Crystal; Space group; System; Theory; Remark; Result; lab value
InBiO2; R-3m; -; HSEsol; -; computed energy band gap 0.00 eV; -
Rb8K4As3P; Imm2; -; MACE-MPA-0 (machine-learned potential); -; K_0 14 GPa; -
TaVCrCo; I4/mmm; -; r2SCAN meta-GGA; doubtful; magnetic moment per atom 0.27 Bohr magnetons per atom; -
YAg5Al7; C2; neutral Ag vacancy (next to 4 Ag and 6 Al), 26-atom cell, from the pure elements; OFR2; doubtful: it includes the strain energy of another functional's geometry; E_form 0.73 eV; -
FeCoNi; Pnma; (001)-oriented surface, 7.4 Å film; HISS; -; magnetic moment per atom 2.00 Bohr magnetons per atom; -
AcAt3; P63/m; (0001)-oriented surface, 12.3 Å film; HSE06 hybrid DFT; -; computed minimum direct energy gap 3.138 eV; -
MgIn2GeN4; I-42m; Sb substituting for Mg, 1 in 4; r2SCAN meta-GGA; -; substitution energy E_sub 5.31 eV; -
PdCo2Ge2; P4/mbm; -; PET-OMat-S (machine-learned potential); -; volume 13.1 Å³/atom; -
CaIrGa4; Pmma; (001)-oriented surface, 20.7 Å film; PET-MAD-S 1.6 (machine-learned potential); -; surface energy σ 0.97 J/m²; -
Y2Pd2Au; P4/mbm; (100)-oriented surface, 14.8 Å film; HSE06 hybrid DFT; -; DOS near E_F (about ±0.2 eV) 0.453 states/eV per atom; -
rhombohedral barium bismuthate; -; -; DFT-LDA; -; computed occupied-unoccupied gap 0.198 eV; -
CdHg6SeTeS5; Cm; -; r2SCAN meta-GGA; -; volume 27.6 Å³/atom; -
PbBi3Fe3TiO12; P1; neutral oxygen vacancy (site 11 of 12), 40-atom cell, from the pure elements; r2SCAN+rVV10; not the ground state; E_form 3.77 eV; -
K2NaZnF6; -; (110) film, about 9 Å thick; HSE03; -; work function Φ 8.55 eV; -
Y2GaSi2; P4/mbm; neutral yttrium vacancy, 30-atom cell, from the pure elements; r2SCAN meta-GGA; doubtful; E_form 3.50 eV; -
Cu5Sn; R32; -; r2SCAN meta-GGA; -; volume 13.2 Å³/atom; -
Cd3Zn2SeTe4; R3m; (11-20) surface, 6.6 Å film; PET-MAD-S 1.6 (machine-learned potential); -; surface energy σ 0.33 J/m²; -
CoSn; P63/mmc; (10-10)-oriented surface, 13.3 Å film; DFT-LDA; -; work function Φ 4.54 eV; -
Ni2InSn3; P42/mcm; -; DFT-LDA; doubtful: it includes the strain energy of another functional's geometry; ΔH_f -0.12 eV per atom; -
Ti2TaZn6; P6/mmm; neutral titanium vacancy, 27-atom cell, from the pure elements; r2SCAN+SOC; -; E_form 2.13 eV; -
bismuth oxysulfide; Pnnm; (001)-oriented surface, 9.5 Å film; DFT-LDA; -; VBM depth below vacuum 4.98 eV; -
scandium niobate; C2/c; (010)-oriented surface, 15.7 Å film; HSE06 hybrid DFT; doubtful: the cells may differ in a second way, such as a distortion that only some of them made, so their differences needn't come from the stated change; electron affinity χ 2.79 eV; -
HfTaPt2Si2; Pmn21; -; HSE06 hybrid DFT; -; computed energy band gap 0.00 eV; -
Ba5Ge2Bi; Fmmm; silicon substituting for germanium, 1 in 8; DFT (PBEsol); -; DOS near E_F (about ±0.4 eV) 0.571 states/eV per atom; -
LaAgF4; P4/mmm; (101)-oriented surface, 13.2 Å film; SG4; -; electron affinity χ 3.25 eV; -
AuCu; R-3m; (10-10) surface, 12.2 Å film; BLYP; -; work function Φ 4.38 eV; -
Pb2Cd6Se5Te3; P1; neutral tellurium vacancy (site 3 of 3), 32-atom cell, from the pure elements; DFT (PBEsol); -; E_form 1.95 eV; -
L21 MnCo2Si; -; -; MVS; -; "DOS near E_F (about ±0.4 eV) 0.462 states/eV per atom; degree of spin polarisation around E_F 13.41 %; largest on-site spin moment 3.271 μ_B"; ordered moment = 3.6 μB (L21, for Mn)
HgGeSe; Pmn21; (100)-oriented surface, 7.8 Å film; DFT (PBEsol); -; VBM depth below vacuum 4.71 eV; -
V5Cr; P63/mmc; -; DFT (PBEsol); -; volume 13.0 Å³/atom; -
Sc3Hf2NbN6; C2/m; (010)-oriented surface, 4.7 Å film; r2SCAN meta-GGA; -; computed energy band gap 0.00 eV; -
Mg4Hf4Sb3As; Amm2; -; HSE06 hybrid DFT; -; computed energy band gap 0.00 eV; -